With PBEsol, we obtain for AlPt<sub>2</sub>Sc (P6<sub>3</sub>/mmc) a mass density of 11.48 g/cm³ and an electronic DOS g(E<sub>F</sub>) of 0.65 per eV per atom. Calculations on AlSb2S4Br (C2/m) with HSE06 yield a computed minimum direct band gap of 2.07 eV. With r2SCAN, we obtain for tetragonal SnMnNa2Se4 (I-4) a maximum on-site magnetic moment of 4.28 μ_B, a magnetization of 0.00 T and an energy gain of the FM state over the most stable alternative spin configuration of -8 meV per magnetic atom. Calculations on Y<sub>2</sub>CBr<sub>2</sub> (P3m1) with r²SCAN+rVV10 yield a mass density of 4.91 g/cm³, an energy relative to competing phases of 19 meV per atom and a cohesive energy E<sub>c</sub> of 5.41 eV per atom. With r2SCAN, we obtain for IrSbS (P2<sub>1</sub>/c) (spin-paired calculation) a shear modulus μ of 88.1 GPa and a Young's modulus of 220 GPa. Calculations on TiNaS<sub>2</sub> (R-3m) with r2SCAN yield a computed band gap of 0.3 eV. Calculations on Co<sub>2</sub>RbF<sub>7</sub> (Amm2) with r²SCAN+U yield a computed minimum direct band gap of 1.93 eV. With r²SCAN+U, we obtain for RuNiYNaO<sub>6</sub> (P2<sub>1</sub>) a mass density of 5.53 g/cm³. With r2SCAN, we obtain for Rh2CoSb (I4/mmm) a shear modulus μ of 84 GPa and a Young's modulus of 221 GPa. Calculations on Sc<sub>3</sub>Y<sub>5</sub>O<sub>12</sub> (P-1) with r2SCAN yield a shear modulus μ of 82 GPa and a Young's modulus of 211 GPa. With r²SCAN+U+rVV10, we obtain for MnKCl<sub>4</sub> (P-1) a mean atomic volume of 26 A^3/atom. With r²SCAN+U, we obtain for PtEuN (P4<sub>2</sub>/mmc) a divalent-to-trivalent valence transition energy of 0.69 eV per ion and a volumetric shrinkage −ΔV/V on valence change from 2+ to 3+ of 7.5 %.